crystal  symmetry  theory  remark  result
Hf4O  Fdd2, No. 43  r2SCAN  -  interband ε2 (0.5 eV) 29; interband ε2 (0.75 eV) 34; interband ε2 (1 eV) 32; interband ε2 (1.25 eV) 27; interband ε2 (1.5 eV) 22; interband ε2 (2 eV) 22
Na3VCl6  C2, No. 5  r2SCAN+U+rVV10  -  formation energy -1.8 eV/atom
Na4CoO3  Cc, No. 9  r2SCAN+U  -  mean Bader basin volume (Na) 9.3 Å³; mean Bader basin volume (Co) 18.2 Å³; mean Bader basin volume (O) 20.2 Å³
CsRbFe2Br8  P-1, No. 2  r2SCAN+U+rVV10 shifted to the HSE06 gap  -  refractive index at 589 nm (at 30° from a) 1.88; refractive index at 589 nm (at 57° from c) 1.90; refractive index at 589 nm (at 34° from c) 1.92
Rb2Nd2ZrSe6  C2/m  r2SCAN+rVV10 shifted to the HSE06 gap  -  refractive index at 589 nm (perpendicular to the ab plane) 2.39; refractive index at 589 nm (along a) 2.73; refractive index at 589 nm (along b) 2.75
Y4Fe4Co12B3C  P-6m2, No. 187  r2SCAN  -  mean Bader charge (Y) 1.66 e; mean Bader charge (Fe) -0.04 e; mean Bader charge (Co) -0.30 e; mean Bader charge (B) -0.57 e; mean Bader charge (C) -1.15 e
La3Co3In  Cmcm  r2SCAN  -  electrons per atom (filled shells, In 5s) 1.2; band centre from the Fermi level (filled shells, In 5s) -5.78 eV; electrons per atom (filled shells, In 5p) 2.3; band centre from the Fermi level (filled shells, In 5p) -1.90 eV
MgNb4S8  P63/mmc, No. 194  r2SCAN  metallic, and in good metals electrons carry most of the heat  bulk over shear modulus 1.48; longitudinal sound speed 5.41 km/s; transverse sound speed 3.22 km/s; mean sound speed 3.57 km/s; Debye temperature 396 K; minimum lattice thermal conductivity 0.92 W/(m K)
BaLaMg2  Pmm2, No. 25  r2SCAN  -  plasma frequency 2.71 eV; rms Fermi velocity 3.67 ×10⁵ m/s; resistivity times mean free path 27.5 ×10⁻¹⁶ Ω m²; lowest plasma frequency 2.53 eV; highest plasma frequency 2.89 eV; resistivity times mean free path along best axis 25.2 ×10⁻¹⁶ Ω m²
ScPtGaGe  C2/m, No. 12  r2SCAN  -  states at the Fermi level 0.40 per eV per atom
V4SiSe4S4  F-43m, No. 216  r2SCAN  -  bulk over shear modulus 1.35; longitudinal sound speed 4.97 km/s; transverse sound speed 3.03 km/s; mean sound speed 3.35 km/s; Debye temperature 369 K; minimum lattice thermal conductivity 0.84 W/(m K)
Cs2Se3  Cmc21  HSE06  -  calculated least direct gap 1.72 eV; calculated band gap with spin-orbit coupling 1.63 eV